First-principles data

DFT (PBE) run on rutile CrO2 in P42/mnm, neutral O vacancy, 24-atom cell finished: mean radial shift ⟨Δr⟩ of the defect's first neighbours (negative if inward) = 0.204 Å, maximum host-atom displacement = 0.301 Å